an extra S atom in amorphous Ti37Al27C36 (mean over cells, at the most stable site) was studied in r²SCAN (remark: a most stable site has a host atom moved to another place, and a lower one may have been missed; a learned potential made the glass), where its distance from S to the nearest host atom equals 2.34 Å and its coordination number of S equals 6.3. Mn at the Σ = 9 (221)[1-10] symmetric tilt grain boundary in bcc Mo (substitutional at Mo site, 3.36 solute atoms/nm²) was studied in PBEsol + Landauer transport (remark: the same calculation in r2SCAN missed its lab check on pure metals' clean boundaries; the functionals differ widely on the added resistance; what a magnetic solute adds depends strongly on the functional; the functionals differ on the solute's moment; may not be converged; its magnetic state is unsure), where its specific resistance added to the clean boundary's equals -0.088 fΩ m², its specific resistance equals 0.758 fΩ m², its mean electron reflection probability equals 48.4 % and its Landauer conductance per area equals 0.6386 ×10¹⁵ S/m². the reaction AlH(CH3)2* → AlH(CH3)* + CH3* on Al/Ni-terminated NiAl(110) precovered with 3.7 (Cp) per nm² (1.64 nm² cell) was studied in optB88-vdW//rev-vdW-DF2 (remark: the same calculation in rev-vdW-DF2 missed its lab check on clean surfaces' barriers; the barrier may be far too high, as the path may not begin at the reactant's lowest pose), where its reverse activation barrier from the separately adsorbed products equals 0.38 eV. SiHI2_ad on the NiSi(111) facet terminated by both Ni and Si in the presence of 7.8 preadsorbed nickel atoms per nm² (cell cross-section 1.16 nm^2) was studied in rev-vdW-DF2 (remark: this method missed its lab check on clean surfaces; an adsorbate has partly split; an adsorbed state may be short-lived), where its formation energy (against HI(g), SiH4(g) and H2(g)) equals -4.21 eV. Within r2SCAN+rVV10//rev-vdW-DF2, the elementary step Ru(C2H5)Cp(CO)2* → Ru(C2H4)Cp(CO)2* + H* on the Ru(0001) surface precovered with 7.5 CO species per nm² (cell cross-section 1.59 nm^2) (remark: the same calculation in rev-vdW-DF2 missed its lab check on clean surfaces' barriers) is found to have an activation barrier from the adsorbed reactant of 0.95 eV, an energy of the transition state relative to the gas-phase reactant of -1.98 eV and an energy of the transition state less that on the clean surface, both relative to the gas of 0.62 eV. A chromium dopant on an aluminum site (Cr_Al) in alpha-aluminum(III) oxide (R-3c, No. 167) (charge -2, spin 5/2, about C3 symmetry, nucleus: O with 4 Al at 1.84 to 1.99 Å, 3.14 Å from the atom with the most spin, mean of 3 alike) was studied in DD-PBE0 on HSE06 geometries, where its isotropic ¹⁷O hyperfine coupling a equals -1.12 MHz, its axial ¹⁷O hyperfine coupling b (A∥ = a + 2b) equals -0.44 MHz, its quadrupole coupling eQVzz/h of ¹⁷O equals 2.22 MHz and its net spin on the atom (in its Voronoi cell) equals 0.012 electrons. Na on Nb's site in NbAl3 (I4/mmm) was studied in PBEsol on r2SCAN geometries (remark: not checked against measurements), where its solution energy (against bulk Na and bulk Nb) equals 3.10 eV. The etch step (*Ge)SiF3 + HF(g) + H2O(g) → *GeH + H2O(g) + SiF4(g) (HF breaking the last Si-Ge back bond, with H2O as the proton's relay; once the site has reacted with 2 HF) on Si0.5Ge0.5(100)-(2×1) with its dimer atoms each bearing one H (one Si at the site coordinated before the step to F at 1.58, 1.59 and 1.59 Å and Ge at 2.37 Å, 1.22 nm² simulation cell) was studied in ωB97M-V//r2SCAN+rVV10 with a CCSD(T) cluster correction (remark: r2SCAN+rVV10 missed its lab check on barriers; a lower path may exist; one random arrangement of the alloy), where its activation barrier (from the adsorbed state) equals 1.37 eV, its transition-state energy (relative to the separated reactants) equals 0.61 eV and its reverse barrier (from the adsorbed products) equals 2.49 eV. Within transition-state theory on r2SCAN+rVV10 with PBEsol's prefactor, a single Fe adatom at a B step (with a triangular microfacet) of Pt(111) (remark: this method missed its lab check on barriers; the slab's magnetism may be an artefact) is found to have a rate per path of hopping on the terrace (25 °C) of 1.8e+08 s⁻¹, a rate per path of hopping on the terrace (100 °C) of 1.3e+09 s⁻¹, a rate per path of hopping on the terrace (250 °C) of 1.2e+10 s⁻¹ and a rate per path of hopping on the terrace (400 °C) of 4.3e+10 s⁻¹. Within LAK on r2SCAN geometries, a Ga atom (bonded to 5 O at 1.85 to 2.07 Å) in amorphous ternary oxide containing indium and gallium in a mole ratio of 2 to 1 (quenched sample no. 5, free of defects) (remark: such values missed their lab check; a learned potential made the glass) is found to have a quadrupole coupling C_Q of ⁷¹Ga of 13.5 MHz. The band of the Zr-O stretch of OH bonded to Hf and Zr (mixed with the Hf-O stretch of O bonded to Hf and Zr; one mode per cell) at the reacting site after the step Zr-O-H* + Hf(NMe2)4 → Zr-O-Hf(NMe2)3* + HNMe2 (earlier: ZrCl4 binds at O-H and loses Cl as HCl, then H2O replaces the grafted group's Cl with OH, releasing HCl (three times)) on α-cristobalite SiO2(101) slab bearing 4.9 single silanols (≡Si-OH) per square nanometer of surface (supercell cross-section 1.6 nm²) was studied in rev-vdW-DF2 (remark: such values missed their lab check in r2SCAN+rVV10; the product may have lower forms; less sure, as it couples to atoms that were held), where its harmonic wavenumber equals 520 cm-1. Within PBEsol, the antipolar Pbca phase of Hf0.25Zr0.75O2 with Sr substituted on 3.12% of the cation sites and 1.56% of the O sites vacant for charge compensation (0 GPa, Zr24Hf7SrO63 quasirandom supercell, single configuration) (remark: not checked against measurements) is found to have a shortest edge of the pseudocubic cell of 5.021 Å, a middle edge of the pseudocubic cell of 5.092 Å and a longest edge of the pseudocubic cell of 5.253 Å. Within PBEsol on HSE06 geometries, a zirconium dopant on a hafnium site next to a sulfur dopant on an oxygen site (Zr_Hf–S_O) in monoclinic hafnium(IV) oxide (charge -1, spin 1/2, on the O site with 3 Hf at a mean 2.08 Å, about C1 symmetry, nucleus: Hf with 6 O at 2.04 to 2.34 Å and 1 S at 2.37 Å, 4.47 Å from the atom with the most spin) (remark: hardly checked against measurements for such a metal; the isotropic part lacks core polarization) is found to have an isotropic ¹⁷⁷Hf hyperfine coupling a of 7.09 MHz and an axial ¹⁷⁷Hf hyperfine coupling b (A∥ = a + 2b) of 0.42 MHz. Within r2SCAN+rVV10, tetragonal (P42/nmc) Hf0.5Zr0.5O2:Eu with Eu at a cation-site fraction of 6.25% and compensating V_O at an O-site fraction of 1.56% (0 GPa, Hf15Zr15Eu2O63 quasirandom supercell, single configuration) (remark: not checked against measurements; 4f levels left out) is found to have a theoretical band gap (counting any defect levels) of 4.6 eV. Within r2SCAN+rVV10 on rescaled rev-vdW-DF2 geometries, the Si/Ti-terminated (131) surface of C54-type TiSi2 containing one Ir-on-Ti point defect 4.6 Å deep (axes chosen so that a < b < c) (remark: the same calculation in rev-vdW-DF2 missed its lab check on pure metals) is found to have a substitution energy (Ir taken from solid Ir, Ti returned to solid Ti) of 0.47 eV. Within r2SCAN+rVV10, the band of the Ir-F stretch of F bonded to Ir (one mode per cell) at the reacting site before the step F* + H* → HF (earlier: HF dissociates at a bond to H) on Ir(111) (clean) (supercell cross-section 1.0 nm²) is found to have a mean length of the stretching bonds of 1.956 Å and a Cartesian force constant between the bond's two atoms (along the bond) of 16.7 eV/Å². initially bare anatase TiO2(001), after adsorbing 7.0 HF per nm² (1.28 nm² cell) was studied in r2SCAN+rVV10 (remark: a rebuilt layer, which a real surface needn't reach; the starting surface has a lower form), where its mean Bader charge (added H bonded to 1 O) equals 0.62 e and its mean H-O bond length (added H bonded to 1 O) equals 0.976 Å. a shorted capacitor of polar (Pca21) ZrO2 (001) between W(110) electrodes (8 cation planes thick, bcc W strained to fit the film, abrupt single-domain model, polarization counted from cubic fluorite, with 1/2 O removed for each outermost cation at its top interface) was studied in r2SCAN+rVV10 (remark: not checked against measurements), where its difference between the polarities in the two interfaces' mean electron barrier (polarized up minus down) equals -0.20 eV, its energy difference between the polarities (polarized up minus down) equals 0.21 J/m² and its voltage on the top electrode that makes both polarities equally stable (to first order) equals -0.19 V. Within DD-r2SCAN, Mg on Hf's site next to interstitial H in HfZrO4 (Pc) (net spin 0 μB at charge +1 and 1 μB at charge 0) (remark: one charge is never the lowest (negative U); one vibration describes it poorly; such values missed their lab check) is found to have an effective phonon energy (charge +1, along the +1/0 configuration coordinate) of 76 meV and an effective phonon energy (charge 0, along the +1/0 configuration coordinate) of 35 meV. Within G0W0@ωB97X-D3(BJ)//ωB97X-D3(BJ), gaseous Ru(NH2)(hfac)(CO)2 (name: amidodicarbonyl(hexafluoroacetylacetonato)ruthenium) (remark: not checked against measurements) is found to have a binding energy of occupied level 19 (counted from the highest, with levels of like energy grouped) of 17.5 eV, a binding energy of occupied level 20 (counted from the highest, with levels of like energy grouped) of 18.5 eV, a binding energy of occupied level 21 (counted from the highest, with levels of like energy grouped) of 18.6 eV, a binding energy of occupied level 22 (counted from the highest, with levels of like energy grouped) of 19.4 eV, a binding energy of occupied level 23 (counted from the highest, with levels of like energy grouped) of 19.8 eV and a binding energy of occupied level 24 (counted from the highest, with levels of like energy grouped) of 20.5 eV. Within LDA, polar orthorhombic (Pca21) ZrO2 with Ba on 6.25% of the cation sites and compensating vacancies on 3.12% of the O sites ((001) film at 0% biaxial strain, one quasi-random Zr30Ba2O62 cell, lowest unconstrained path found for polarization reversal in 32 formula units) (remark: not checked against measurements) is found to have a switching barrier of 22.9 meV per formula unit. Within RPBE//r2SCAN+rVV10, the reaction Hf(OiPr)3* + F* → Hf vacancy + HfF(OiPr)3(g) at a top Hf atom (originally bonded to 6 F) on HfF4(100) (1.52 nm² cell) (remark: not checked against measurements; a state may be metastable) is found to have a desorption energy of the etch product of -0.41 eV. SiF3–OSiH3 + H2O (aqueous Si–O cleavage, SiO2 cluster model) (associative reaction in pure water with 6 more waters included explicitly) was studied in B3LYP-D4/C-PCM (remark: this method missed its lab check; rough, as its top isn't a saddle), where its Gibbs energy rise at 25 °C (between the two points that set ωB97M-V's barrier) equals 24.3 kJ/mol. Within harmonic transition-state theory on rev-vdW-DF2, cyclo[CCH2CHCHCCHCHCH]* → cyclo[CCHCHCHCCHCHCH]* + H* on Rh(100) (remark: this method missed its lab check on barriers) is found to have a log10 of the forward rate constant in s⁻¹ (200 °C) of 9.0, a log10 of the forward rate constant in s⁻¹ (300 °C) of 9.7, a log10 of the forward rate constant in s⁻¹ (400 °C) of 10.2 and a log10 of the backward rate constant in s⁻¹ (300 °C, per site at unit coverages) of 7.1. oxygen vacancy in amorphous indium–tungsten oxide (In:W atomic ratio 14:1) (average of 8 O sites with 4 nearest-neighbor In) was studied in HSE06 (remark: a learned potential made the glass; not checked against measurements; the RPA puts such levels lower in energy; single trapped electrons weren't searched, and may be lower in hybrids; some of its traps are shallow in r2SCAN, and may ionise in a larger cell; leaves out sites that trap nothing; at some sites another trap is over 1 eV lower), where its transition level below conduction band (+2/0) equals -0.59 eV and its transition level below conduction band (+2/0, after any downhill hop at each charge) equals -0.61 eV. Within r²SCAN, hydrogen in an interstitial position next to a vacant hafnium site (H_i–Va_Hf) in zircon-type hafnium(IV) silicate (in the q = -1 charge state) (remark: such values missed their lab check) is found to have an initial-state O 1s binding-energy shift from the perfect crystal (one atom 3.5 Å from the defect's centre, the higher in value of 2 sorts there) of -0.26 eV, an initial-state Si 2p binding-energy shift from the perfect crystal (one atom 3.6 Å from the defect's centre) of -0.85 eV and an initial-state O 1s binding-energy shift from the perfect crystal (one atom 3.7 Å from the defect's centre) of -0.11 eV. A neutral Ge atom on Ga's site in clean GaN(000-1)-(2×2) with Ga adatoms (periodic surface cell, 1.05 nm²) was studied in r2SCAN+rVV10 (remark: this method missed its lab check; the polar slab has an unscreened field; the reference has a trapped carrier, so it depends on that one's depth), where its segregation energy from the sixth atomic layer to an adatom's place (negative if favourable) equals 0.09 eV, its segregation energy from the sixth atomic layer to the second atomic layer (negative if favourable) equals -0.62 eV and its segregation energy from the sixth atomic layer to the fourth atomic layer (negative if favourable) equals -0.13 eV. Within ωB97M-V//ωB97X-D3(BJ), the gas-phase abstraction Pt(MeCp)(CH3)3 + O → Pt(MeCp)(CH2)(CH3)2 + OH is found to have a Eckart tunneling factor at the highest transition state (100 °C) of 0.82, a Eckart tunneling factor at the highest transition state (200 °C) of 0.84, a Eckart tunneling factor at the highest transition state (300 °C) of 0.86 and a Eckart tunneling factor at the highest transition state (400 °C) of 0.87. Within r²SCAN, an O atom (bonded to 2 In and 1 Ga; 3.65 Å from the defect) at an O vacancy (charge 0; the missing O was bonded to 2 In and 1 Ga; nearest metals In at 1.6 Å, Ga at 1.7 Å, In at 2.2 Å, In at 3.1 Å and Zn at 3.5 Å) in amorphous In-Ga-Zn oxide (In:Ga:Zn = 3:1:1) (remark: such values missed their lab check; a learned potential made the glass) is found to have a quadrupole coupling C_Q of ¹⁷O of 3.54 MHz and a field-gradient asymmetry η of 0.58. Within r2SCAN ΔSCF on r2SCAN+rVV10 geometries, an N atom (in C6H18AlN3; bonded to 2 C and Al; one of 2 alike) of reacted Al(NMe2)3 (turned into C6H18AlClN3 (with Cl from the slab, on Si)) on Si(100)-(2×1):Cl with Cl–Si–Si–Cl dimers (areal coverage of 0.85 per square nanometer) (remark: not checked against measurements; other products may be lower) is found to have a core-level N 1s binding-energy shift (relative to N bonded to 2 C and Al in gaseous Al(NMe2)3) of -1.19 eV, an initial-state part of the N 1s shift (relative to N bonded to 2 C and Al in gaseous Al(NMe2)3) of 0.00 eV and a final-state (screening) part of the N 1s shift (relative to N bonded to 2 C and Al in gaseous Al(NMe2)3) of -1.19 eV. An O atom (bonded to 1 In, 1 Ga and 1 Zn; 2.92 Å from the defect) at an O vacancy holding one H (charge -1; as H on metal; the missing O was bonded to 2 In and 2 Zn; nearest metals In at 2.2 Å, In at 2.3 Å, Zn at 2.4 Å, Ga at 2.9 Å and Zn at 3.0 Å) in a-In–Ga–Zn–O with cation ratio In:Ga:Zn = 2:1:3 was studied in r²SCAN (remark: not checked against measurements; a learned potential made the glass; it may ionize in a larger cell; metals trap two of the electrons, and in HSE06 such forms are almost never as stable as charge +1; without the cell's charged background, about 0.2 eV higher per unit of positive charge; with the core hole its sign may differ), where its initial-state O 1s binding-energy shift (relative to its element's mean in the defect-free film) equals -0.26 eV and its initial-state O 1s binding-energy shift (relative to the same atom without the defect) equals 0.07 eV. Within r2SCAN molecular dynamics, the recoil ejection of O from the surface of TiN(100) with each replaced N exchanged for 2 O, 2.8 per nm², starting from the bare surface (single trajectory, topmost O bonded to 1 surface Ti atom and given 8.519 eV of kinetic energy along the outward normal, 0.71 nm² supercell, T = 0 K) is found to have a force pulling the O back (at 5.66 fs) of 6.74 eV/Å, a force pulling the O back (at 12.96 fs) of 3.07 eV/Å, a force pulling the O back (at 20.58 fs) of 2.03 eV/Å, a force pulling the O back (at 31.89 fs) of 1.22 eV/Å, a force pulling the O back (at 45.88 fs) of 0.51 eV/Å and a force pulling the O back (at 59.19 fs) of 0.24 eV/Å.